Computed values

Compound; Symmetry; Functional; Result
YScPtCu intermetallic; Amm2; r²SCAN; atomic volume 20 Å³/atom
Tl2CeSb2Se6; C2/m; r2SCAN+rVV10; "theoretical minimum direct band gap 0.62 eV; theoretical Eg^SOC 0.54 eV"
Ra3Mn2RuO9 (radium manganese ruthenium oxide); R3m; r2SCAN+U shifted to the HSE06 gap; "refractive index perpendicular to the c axis at 589 nm 2.53; n (E ∥ c, λ = 589 nm) 2.85"
YPt2Ga2 intermetallic; P4/nmm; r²SCAN; "Y 4d electron count per atom (filled states) 1.9; occupied Y 4d band center relative to the Fermi level -2.79 eV; Pt 5d electron count per atom (filled states) 8.9; occupied Pt 5d band center relative to the Fermi level -3.81 eV; Ga 4s electron count per atom (filled states) 1.1; occupied Ga 4s band center relative to the Fermi level -7.16 eV"
La2Rh3PtGe4 (lanthanum rhodium platinum germanide); P-4m2; r²SCAN; theoretical Eg^SOC 0.00 eV
YSc4In15 intermetallic; P4/mmm; r²SCAN; E_f -0.4 eV/atom
BaLaAu2 intermetallic; P4/mmm; r²SCAN; "imaginary part of the dielectric constant due to interband transitions at 0.5 eV 52; imaginary part of the dielectric constant due to interband transitions at 0.75 eV 30; imaginary part of the dielectric constant due to interband transitions at 1 eV 18; imaginary part of the dielectric constant due to interband transitions at 1.25 eV 14; imaginary part of the dielectric constant due to interband transitions at 1.5 eV 11; imaginary part of the dielectric constant due to interband transitions at 2 eV 10"
C8H9NO3; P21; r2SCAN+rVV10; "energy above the convex hull 275 meV atom⁻¹; cohesion energy 4.83 eV/atom; ρ_calc 1.47 g/cm3"
rutile-type CrO2; -; r2SCAN+U; "⟨q_Bader⟩(Cr) 2.09 e; ⟨q_Bader⟩(O) -1.04 e"
Sc2MgPt intermetallic; P4/mmm; r²SCAN; atomic volume 20 Å³/atom
Pd9Al2Sb (palladium aluminum antimonide); P4/mmm; r²SCAN; "Pd-4d N(EF) per eV per Pd atom 0.65; Al-3p N(EF) per eV per Al atom 0.17; Sb-5s N(EF) per eV per Sb atom 0.027; Sb-5p N(EF) per eV per Sb atom 0.28"
BaSrCu2Sn4 intermetallic; Amm2; r²SCAN; "Sn 5p electron count per atom (filled states) 3.2; occupied Sn 5p band center relative to the Fermi level -2.46 eV"
MgCrTeO6; P-31c; r²SCAN; bulk modulus K 186 GPa
Rb3LiU2S6 (rubidium lithium uranium sulfide); C2/m; r2SCAN+rVV10; "saturation magnetisation μ_0M_s 0.14 T; spin polarization at the Fermi level 100 %"
KLiI2 (potassium lithium iodide); Cmcm; r2SCAN+rVV10; "K 3p electron count per atom (filled states) 6.0; mean energy of the filled potassium 3p states measured from the valence band edge -12.73 eV; I 5p electron count per atom (filled states) 5.7; mean energy of the filled iodine 5p states measured from the valence band edge -1.07 eV"
Li6TiI8 (lithium titanium iodide); R-3m; r2SCAN+U+rVV10; "Vzz at the Ti nucleus 4.24 ×10²¹ V/m²; EFG asymmetry parameter η at the Ti site 0.01; magnitude of e²qQ/h at the Ti site 25.3 MHz; highest zero-field quadrupole resonance frequency of the Ti nuclei 5.42 MHz"